First-principles data

1. Ru5Ni in Cmmm: DFT (PBEsol) softest optical mode frequency at q = 0 (negative if unstable) 143.2 cm⁻¹
2. Nb<sub>4</sub>Re in I4/m, #87: PET-OMat-S (machine-learned potential) softest optical mode frequency at q = 0 (negative if unstable) 136.9 cm⁻¹
3. Cd<sub>3</sub>Mg<sub>3</sub>SSe<sub>5</sub> in P3m1, #156: DFT (PBEsol) softest optical mode frequency at q = 0 (negative if unstable) 22.26 cm⁻¹
4. orthorhombic HgO, +1.5% uniaxial strain parallel to [100]: rev-vdW-DF2 softest optical mode frequency at q = 0 (negative if unstable) 37.43 cm⁻¹
5. CaAg<sub>2</sub>SnS<sub>4</sub> in I222, #23: PET-OMAD-S (machine-learned potential) (remark: doubtful: it relaxed to a cell whose proportions differ from the given one's by over 8%) softest optical mode frequency at q = 0 (negative if unstable) 46.97 cm⁻¹
6. Ta<sub>3</sub>Ni<sub>4</sub> in I4/mmm, #139: DFT (PBEsol) softest optical mode frequency at q = 0 (negative if unstable) 78.26 cm⁻¹
7. CrCo4 in I4/m: MACE-MPA-0 (machine-learned potential) softest optical mode frequency at q = 0 (negative if unstable) 171.1 cm⁻¹
8. CoPtAs in F-43m: DFT (PBEsol) softest optical mode frequency at q = 0 (negative if unstable) 184.8 cm⁻¹
9. Mo2Co3 in R-3m: PET-OMat-S (machine-learned potential) softest optical mode frequency at q = 0 (negative if unstable) 71.00 cm⁻¹
10. Zn<sub>2</sub>PbSe<sub>4</sub> in I-4, #82: MACE-MPA-0 (machine-learned potential) softest optical mode frequency at q = 0 (negative if unstable) 55.61 cm⁻¹
11. In<sub>6</sub>GaP<sub>4</sub>As<sub>3</sub> in R3m, #160: PET-OMAD-S (machine-learned potential) softest optical mode frequency at q = 0 (negative if unstable) 27.50 cm⁻¹
12. AgCuZnSiS<sub>4</sub> in I-4, #82: PET-OMAD-S+D3(BJ) (machine-learned potential) softest optical mode frequency at q = 0 (negative if unstable) 59.81 cm⁻¹
13. BaLaAgS<sub>3</sub> in Cmcm, #63: MACE-MPA-0 (machine-learned potential) softest optical mode frequency at q = 0 (negative if unstable) 42.59 cm⁻¹
14. SrFe2O4 in Imma: rigid-ion Morse (force field) (remark: doubtful: it relaxed to a cell whose proportions differ from the given one's by over 8%) softest optical mode frequency at q = 0 (negative if unstable) 100.5 cm⁻¹
15. MnAgGa<sub>2</sub> in P4/mmm, #123: DFT (PBEsol) softest optical mode frequency at q = 0 (negative if unstable) 44.50 cm⁻¹
16. CaPdCuGa<sub>2</sub> in I-4m2, #119: PET-OMAD-S (machine-learned potential) softest optical mode frequency at q = 0 (negative if unstable) 69.52 cm⁻¹
17. SnZrS2Se2, sheet: DFT (PBEsol) softest optical mode frequency at q = 0 (negative if unstable) 21.64 cm⁻¹
18. NbRh2Co in P4/mmm: DFT (r2SCAN) softest optical mode frequency at q = 0 (negative if unstable) 151.2 cm⁻¹
19. Mg<sub>5</sub>CuNi<sub>2</sub>O<sub>8</sub> in P4/mmm, #123: DFT (PBEsol) (remark: doubtful) softest optical mode frequency at q = 0 (negative if unstable) 135.6 cm⁻¹
20. Ti2AuAg in Pmm2: MACE-MPA-0 (machine-learned potential) softest optical mode frequency at q = 0 (negative if unstable) 64.12 cm⁻¹
21. Y<sub>5</sub>CoHg<sub>4</sub> in P4/mmm, #123: PET-OMat-S (machine-learned potential) softest optical mode frequency at q = 0 (negative if unstable) 27.01 cm⁻¹
22. ZnZrPd<sub>2</sub> in P6<sub>3</sub>/mmc, #194: hybrid DFT (HSE06) softest optical mode frequency at q = 0 (negative if unstable) 67.91 cm⁻¹
23. normal spinel Mg<sub>2</sub>TiO<sub>4</sub>: DFT (PBEsol) softest optical mode frequency at q = 0 (negative if unstable) 197.0 cm⁻¹, average high-frequency dielectric constant 3.777, directionally averaged long-wavelength refractive index 1.943, Δn (n<sub>e</sub> − n<sub>o</sub>) 0.000 [measured: refractive index 1.959 (cubic, at 589 nm)]
24. MgZn3Se4 in P-43m: DFT-LDA softest optical mode frequency at q = 0 (negative if unstable) 63.63 cm⁻¹
25. C<sub>8</sub>H<sub>6</sub>F<sub>3</sub>NO in P-1, #2, under an applied pressure of 4.5 GPa: PET-OMat-S+D3(BJ) (machine-learned potential) softest optical mode frequency at q = 0 (negative if unstable) 64.78 cm⁻¹
26. Au<sub>4</sub>Ag<sub>3</sub> in Immm, #71: SevenNet-l3i5 (machine-learned potential) softest optical mode frequency at q = 0 (negative if unstable) 30.18 cm⁻¹
27. Co<sub>4</sub>PtCu in P-6, #174: PET-OMat-S (machine-learned potential) softest optical mode frequency at q = 0 (negative if unstable) 131.2 cm⁻¹
28. NiGe<sub>2</sub> in Fm-3m, #225: DFT (r2SCAN) softest optical mode frequency at q = 0 (negative if unstable) 180.8 cm⁻¹
29. Zr<sub>4</sub>Mn<sub>2</sub>Ir<sub>4</sub>NiPtAl<sub>4</sub> in I-42m, #121: MACE-MPA-0 (machine-learned potential) softest optical mode frequency at q = 0 (negative if unstable) 57.13 cm⁻¹
30. MoPd4 in I4/m: MACE-MPA-0 (machine-learned potential) softest optical mode frequency at q = 0 (negative if unstable) 103.8 cm⁻¹
31. orthoenstatite-type MgGeO<sub>3</sub>, ε<sub>biax</sub> = -0.75% in the (001) plane: PET-OMAD-S (machine-learned potential) softest optical mode frequency at q = 0 (negative if unstable) 52.61 cm⁻¹
32. Pb3HgSe4 in P1: GFN1-xTB (tight binding) (remark: doubtful) softest optical mode frequency at q = 0 (negative if unstable) 36.52 cm⁻¹